Calculated properties

TiNbCAl in R3m by PBEsol => volumetric mass density 5.316 g/cc, mean nearest-neighbour distance 2.307 angstrom, unit-cell parameter a 3.045 angstrom, lattice parameter c 20.98 angstrom, mean distance between the aluminum site and the 12 closest atoms 2.969 angstrom
tetragonal Cd4SnS3Te2 in I4mm, no. 107 by LDA => volumetric mass density 6.629 g/cc, mean nearest-neighbour distance 2.679 angstrom, unit-cell parameter a 4.010 angstrom, lattice parameter c 28.65 angstrom, mean distance between the cadmium site and the 6 closest atoms 2.848 angstrom